1. gaseous La(CF3)2, name: bis(trifluoromethyl)lanthanum: G0W0@ωB97X-D3(BJ)//ωB97X-D3(BJ) (remark: not checked against measurements) binding energy of occupied level 13, counted from the highest, with levels of like energy grouped 26.3 eV, binding energy of occupied level 14, counted from the highest, with levels of like energy grouped 26.6 eV, binding energy of occupied level 15, counted from the highest, with levels of like energy grouped 36.0 eV, binding energy of occupied level 16, counted from the highest, with levels of like energy grouped 37.8 eV, binding energy of occupied level 17, counted from the highest, with levels of like energy grouped 39.9 eV
2. gaseous La(NMe2)2(OH), name: bis(dimethylamido)(hydroxo)lanthanum: G0W0@ωB97X-D3(BJ)//ωB97X-D3(BJ) (remark: not checked against measurements) binding energy of occupied level 13, counted from the highest, with levels of like energy grouped 14.9 eV, binding energy of occupied level 14, counted from the highest, with levels of like energy grouped 15.4 eV, binding energy of occupied level 15, counted from the highest, with levels of like energy grouped 19.2 eV, binding energy of occupied level 16, counted from the highest, with levels of like energy grouped 22.3 eV, binding energy of occupied level 17, counted from the highest, with levels of like energy grouped 24.3 eV, binding energy of occupied level 18, counted from the highest, with levels of like energy grouped 24.3 eV
3. gaseous IrCl(CO), name: carbonylchloroiridium: G0W0@ωB97X-D3(BJ)//ωB97X-D3(BJ) (remark: not checked against measurements) binding energy of occupied level 13, counted from the highest, with levels of like energy grouped 19.8 eV, binding energy of occupied level 14, counted from the highest, with levels of like energy grouped 23.8 eV, binding energy of occupied level 15, counted from the highest, with levels of like energy grouped 35.4 eV
4. gaseous CoFCl(tmeda), name: chlorofluoro(tetramethylethylenediamine)cobalt: G0W0@ωB97X-D3(BJ)//ωB97X-D3(BJ) (remark: not checked against measurements) binding energy of occupied level 13, counted from the highest, with levels of like energy grouped 11.2 eV, binding energy of occupied level 14, counted from the highest, with levels of like energy grouped 11.3 eV, binding energy of occupied level 15, counted from the highest, with levels of like energy grouped 11.6 eV, binding energy of occupied level 16, counted from the highest, with levels of like energy grouped 11.7 eV, binding energy of occupied level 17, counted from the highest, with levels of like energy grouped 11.9 eV, binding energy of occupied level 18, counted from the highest, with levels of like energy grouped 12.1 eV
5. gaseous SiI(OMe)2, name: iododimethoxosilicon: G0W0@ωB97X-D3(BJ)//ωB97X-D3(BJ) (remark: not checked against measurements) binding energy of occupied level 13, counted from the highest, with levels of like energy grouped 16.1 eV, binding energy of occupied level 14, counted from the highest, with levels of like energy grouped 16.1 eV, binding energy of occupied level 15, counted from the highest, with levels of like energy grouped 16.8 eV, binding energy of occupied level 16, counted from the highest, with levels of like energy grouped 18.0 eV, binding energy of occupied level 17, counted from the highest, with levels of like energy grouped 21.1 eV, binding energy of occupied level 18, counted from the highest, with levels of like energy grouped 21.4 eV
6. gaseous SnFCl2, name: dichlorofluorotin: G0W0@ωB97X-D3(BJ)//ωB97X-D3(BJ) (remark: not checked against measurements) binding energy of occupied level 13, counted from the highest, with levels of like energy grouped 25.3 eV, binding energy of occupied level 14, counted from the highest, with levels of like energy grouped 25.7 eV, binding energy of occupied level 15, counted from the highest, with levels of like energy grouped 35.6 eV
7. gaseous Zr(OtBu), name: (tert-butoxo)zirconium: G0W0@ωB97X-D3(BJ)//ωB97X-D3(BJ) (remark: not checked against measurements) binding energy of occupied level 13, counted from the highest, with levels of like energy grouped 24.9 eV, binding energy of occupied level 14, counted from the highest, with levels of like energy grouped 30.0 eV, binding energy of occupied level 15, counted from the highest, with levels of like energy grouped 36.3 eV, binding energy of occupied level 16, counted from the highest, with levels of like energy grouped 37.6 eV
8. gaseous Zn(OiPr), name: isopropoxozinc: G0W0@ωB97X-D3(BJ)//ωB97X-D3(BJ) (remark: not checked against measurements) binding energy of occupied level 13, counted from the highest, with levels of like energy grouped 17.3 eV, binding energy of occupied level 14, counted from the highest, with levels of like energy grouped 19.2 eV, binding energy of occupied level 15, counted from the highest, with levels of like energy grouped 22.4 eV, binding energy of occupied level 16, counted from the highest, with levels of like energy grouped 24.2 eV, binding energy of occupied level 17, counted from the highest, with levels of like energy grouped 29.5 eV
9. gaseous W(OMe)4, name: tetramethoxotungsten: G0W0@ωB97X-D3(BJ)//ωB97X-D3(BJ) (remark: not checked against measurements) binding energy of occupied level 13, counted from the highest, with levels of like energy grouped 16.6 eV, binding energy of occupied level 14, counted from the highest, with levels of like energy grouped 21.8 eV, binding energy of occupied level 15, counted from the highest, with levels of like energy grouped 22.3 eV, binding energy of occupied level 16, counted from the highest, with levels of like energy grouped 30.2 eV, binding energy of occupied level 17, counted from the highest, with levels of like energy grouped 30.8 eV
10. gaseous Se(OEt)2, name: diethoxoselenium: G0W0@ωB97X-D3(BJ)//ωB97X-D3(BJ) (remark: not checked against measurements) binding energy of occupied level 13, counted from the highest, with levels of like energy grouped 20.5 eV, binding energy of occupied level 14, counted from the highest, with levels of like energy grouped 21.7 eV, binding energy of occupied level 15, counted from the highest, with levels of like energy grouped 24.2 eV, binding energy of occupied level 16, counted from the highest, with levels of like energy grouped 24.6 eV, binding energy of occupied level 17, counted from the highest, with levels of like energy grouped 30.8 eV, binding energy of occupied level 18, counted from the highest, with levels of like energy grouped 31.7 eV
11. gaseous VEt3(OH), name: triethyl(hydroxo)vanadium: G0W0@ωB97X-D3(BJ)//ωB97X-D3(BJ) (remark: not checked against measurements) binding energy of occupied level 13, counted from the highest, with levels of like energy grouped 14.3 eV, binding energy of occupied level 14, counted from the highest, with levels of like energy grouped 14.7 eV, binding energy of occupied level 15, counted from the highest, with levels of like energy grouped 15.3 eV, binding energy of occupied level 16, counted from the highest, with levels of like energy grouped 16.3 eV, binding energy of occupied level 17, counted from the highest, with levels of like energy grouped 19.8 eV, binding energy of occupied level 18, counted from the highest, with levels of like energy grouped 23.6 eV
12. gaseous Re(NMe2), name: (dimethylamido)rhenium: G0W0@ωB97X-D3(BJ)//ωB97X-D3(BJ) (remark: not checked against measurements) binding energy of occupied level 13, counted from the highest, with levels of like energy grouped 16.1 eV, binding energy of occupied level 14, counted from the highest, with levels of like energy grouped 20.3 eV, binding energy of occupied level 15, counted from the highest, with levels of like energy grouped 23.1 eV, binding energy of occupied level 16, counted from the highest, with levels of like energy grouped 27.6 eV
13. gaseous Fe(CO)4(CNMe), name: tetracarbonyl(methyl isocyanide)iron: G0W0@ωB97X-D3(BJ)//ωB97X-D3(BJ) (remark: not checked against measurements) binding energy of occupied level 13, counted from the highest, with levels of like energy grouped 19.3 eV, binding energy of occupied level 14, counted from the highest, with levels of like energy grouped 25.5 eV, binding energy of occupied level 15, counted from the highest, with levels of like energy grouped 30.5 eV, binding energy of occupied level 16, counted from the highest, with levels of like energy grouped 34.2 eV
14. gaseous PCl2(NEtMe), name: dichloro(ethylmethylamino)phosphine: G0W0@ωB97X-D3(BJ)//ωB97X-D3(BJ) binding energy of occupied level 13, counted from the highest, with levels of like energy grouped 15.7 eV, binding energy of occupied level 14, counted from the highest, with levels of like energy grouped 16.6 eV, binding energy of occupied level 15, counted from the highest, with levels of like energy grouped 18.7 eV
15. gaseous Ir(EtCp)(CO)2, name: dicarbonyl(ethylcyclopentadienyl)iridium: G0W0@ωB97X-D3(BJ)//ωB97X-D3(BJ) (remark: not checked against measurements) binding energy of occupied level 13, counted from the highest, with levels of like energy grouped 15.6 eV, binding energy of occupied level 14, counted from the highest, with levels of like energy grouped 15.6 eV, binding energy of occupied level 15, counted from the highest, with levels of like energy grouped 15.9 eV, binding energy of occupied level 16, counted from the highest, with levels of like energy grouped 16.2 eV, binding energy of occupied level 17, counted from the highest, with levels of like energy grouped 17.3 eV, binding energy of occupied level 18, counted from the highest, with levels of like energy grouped 18.3 eV
16. gaseous NbF5(NCMe), name: (acetonitrile)pentafluoroniobium: G0W0@ωB97X-D3(BJ)//ωB97X-D3(BJ) (remark: not checked against measurements) binding energy of occupied level 13, counted from the highest, with levels of like energy grouped 30.6 eV, binding energy of occupied level 14, counted from the highest, with levels of like energy grouped 34.9 eV, binding energy of occupied level 15, counted from the highest, with levels of like energy grouped 35.9 eV
17. gaseous Cr(CO)4(PMe3), name: tetracarbonyl(trimethylphosphine)chromium: G0W0@ωB97X-D3(BJ)//ωB97X-D3(BJ) (remark: not checked against measurements) binding energy of occupied level 13, counted from the highest, with levels of like energy grouped 15.0 eV, binding energy of occupied level 14, counted from the highest, with levels of like energy grouped 15.3 eV, binding energy of occupied level 15, counted from the highest, with levels of like energy grouped 15.4 eV, binding energy of occupied level 16, counted from the highest, with levels of like energy grouped 15.5 eV, binding energy of occupied level 17, counted from the highest, with levels of like energy grouped 15.6 eV, binding energy of occupied level 18, counted from the highest, with levels of like energy grouped 16.0 eV
18. gaseous Se(OMe), name: methoxoselenium: G0W0@ωB97X-D3(BJ)//ωB97X-D3(BJ) (remark: not checked against measurements) binding energy of occupied level 13, counted from the highest, with levels of like energy grouped 23.5 eV, binding energy of occupied level 14, counted from the highest, with levels of like energy grouped 31.9 eV
19. gaseous SiH2(nPr), name: dihydrido(propyl)silicon: G0W0@ωB97X-D3(BJ)//ωB97X-D3(BJ) (remark: not checked against measurements) binding energy of occupied level 13, counted from the highest, with levels of like energy grouped 17.3 eV, binding energy of occupied level 14, counted from the highest, with levels of like energy grouped 19.8 eV, binding energy of occupied level 15, counted from the highest, with levels of like energy grouped 22.3 eV, binding energy of occupied level 16, counted from the highest, with levels of like energy grouped 25.0 eV
20. gaseous GeCl3(acac), name: (acetylacetonato)trichlorogermane: G0W0@ωB97X-D3(BJ)//ωB97X-D3(BJ) binding energy of occupied level 13, counted from the highest, with levels of like energy grouped 15.1 eV, binding energy of occupied level 14, counted from the highest, with levels of like energy grouped 15.7 eV, binding energy of occupied level 15, counted from the highest, with levels of like energy grouped 15.8 eV, binding energy of occupied level 16, counted from the highest, with levels of like energy grouped 16.2 eV, binding energy of occupied level 17, counted from the highest, with levels of like energy grouped 16.6 eV, binding energy of occupied level 18, counted from the highest, with levels of like energy grouped 17.4 eV
21. gaseous Si(iBu)Cl2, name: dichloro(isobutyl)silicon: G0W0@ωB97X-D3(BJ)//ωB97X-D3(BJ) (remark: not checked against measurements) binding energy of occupied level 13, counted from the highest, with levels of like energy grouped 14.3 eV, binding energy of occupied level 14, counted from the highest, with levels of like energy grouped 15.0 eV, binding energy of occupied level 15, counted from the highest, with levels of like energy grouped 15.5 eV, binding energy of occupied level 16, counted from the highest, with levels of like energy grouped 16.1 eV, binding energy of occupied level 17, counted from the highest, with levels of like energy grouped 16.8 eV, binding energy of occupied level 18, counted from the highest, with levels of like energy grouped 17.1 eV
22. gaseous Ti(SiMe3)(OMe)3, name: trimethoxo(trimethylsilyl)titanium: G0W0@ωB97X-D3(BJ)//ωB97X-D3(BJ) (remark: not checked against measurements) binding energy of occupied level 13, counted from the highest, with levels of like energy grouped 21.6 eV, binding energy of occupied level 14, counted from the highest, with levels of like energy grouped 21.8 eV, binding energy of occupied level 15, counted from the highest, with levels of like energy grouped 22.4 eV, binding energy of occupied level 16, counted from the highest, with levels of like energy grouped 30.0 eV
23. gaseous Nb(tBu)F4, name: (tert-butyl)tetrafluoroniobium: G0W0@ωB97X-D3(BJ)//ωB97X-D3(BJ) (remark: not checked against measurements) binding energy of occupied level 13, counted from the highest, with levels of like energy grouped 16.3 eV, binding energy of occupied level 14, counted from the highest, with levels of like energy grouped 16.4 eV, binding energy of occupied level 15, counted from the highest, with levels of like energy grouped 16.5 eV, binding energy of occupied level 16, counted from the highest, with levels of like energy grouped 16.7 eV, binding energy of occupied level 17, counted from the highest, with levels of like energy grouped 17.2 eV, binding energy of occupied level 18, counted from the highest, with levels of like energy grouped 18.7 eV
24. gaseous nPrCOOH, name: butyric acid: G0W0@ωB97X-D3(BJ)//ωB97X-D3(BJ) (remark: not checked against measurements) binding energy of occupied level 13, counted from the highest, with levels of like energy grouped 21.1 eV, binding energy of occupied level 14, counted from the highest, with levels of like energy grouped 23.4 eV, binding energy of occupied level 15, counted from the highest, with levels of like energy grouped 25.6 eV, binding energy of occupied level 16, counted from the highest, with levels of like energy grouped 31.6 eV, binding energy of occupied level 17, counted from the highest, with levels of like energy grouped 34.2 eV